## Hg₃Mg₄O₇ (I4/mmm, no. 139)
r2SCAN results
electronic DOS in a window of about ±0.4 eV centered on the Fermi energy: 0.075 states/eV per atom

## Al₂Pt₂Rh (C2/m, no. 12)
rev-vdW-DF2 results
electronic DOS in a window of about ±0.4 eV centered on the Fermi energy: 0.234 states/eV per atom

## Au2InSn7 (P1)
r2SCAN+SOC results
electronic DOS in a window of about ±0.4 eV centered on the Fermi energy: 0.385 states/eV per atom

## Zr4CuPd3Al4 (P2/m)
optB88-vdW results
remark: doubtful: a missing or small moment may come from starting with too little spin, or none
electronic DOS in a window of about ±0.4 eV centered on the Fermi energy: 0.995 states/eV per atom
maximum atom-resolved spin moment: 0.000 Bohr magnetons

## As₂GaIn (P4/nmm, no. 129)
PBEsol results
remark: doubtful
electronic DOS in a window of about ±0.4 eV centered on the Fermi energy: 0.356 states/eV per atom

## B₄TiY (Pmmm, no. 47), 1 + 1 superlattice
PBEsol results
electronic DOS in a window of about ±0.4 eV centered on the Fermi energy: 0.238 states/eV per atom
Voigt–Reuss–Hill shear modulus: 186.6 GPa
VRH-averaged elastic modulus E: 430.5 GPa
direction-averaged Drude plasma frequency: 4.387 eV
direction-averaged ρλ: 14.54 10⁻¹⁶ Ω m²
ν_VRH: 0.153

## GeSn₃ (Cmme, no. 67)
HSE06 results
electronic DOS in a window of about ±0.4 eV centered on the Fermi energy: 0.077 states/eV per atom

## Ta6C5 (C2/m), -2% biaxial strain in the (001) plane
r2SCAN+SOC results
electronic DOS in a window of about ±0.4 eV centered on the Fermi energy: 0.305 states/eV per atom
ΔE vs. the undeformed cell: 16.61 meV/atom
average of the two in-plane principal stresses (tension taken as positive): -11.41 GPa

## Pd₃Ta (Fmmm, no. 69)
PBEsol results
electronic DOS in a window of about ±0.4 eV centered on the Fermi energy: 0.389 states/eV per atom

## Ni4CuAgAl2 (Cmmm)
r2SCAN-L results
electronic DOS in a window of about ±0.4 eV centered on the Fermi energy: 0.430 states/eV per atom

## Fe₂O₉PbSr₃ (P3̄m1, no. 164)
r2SCAN results
electronic DOS in a window of about ±0.4 eV centered on the Fermi energy: 0.090 states/eV per atom
spin polarisation in the vicinity of the Fermi level: 87.28 %
maximum atom-resolved spin moment: 3.342 Bohr magnetons

## NbPt₃ (P6₃/mmc, no. 194)
HSE06 results
electronic DOS in a window of about ±0.4 eV centered on the Fermi energy: 0.416 states/eV per atom
Voigt–Reuss–Hill shear modulus: 111.6 GPa
VRH-averaged elastic modulus E: 295.6 GPa
elastic modulus C11: 480.9 GPa
elastic modulus C12: 194.7 GPa
elastic modulus C13: 181.8 GPa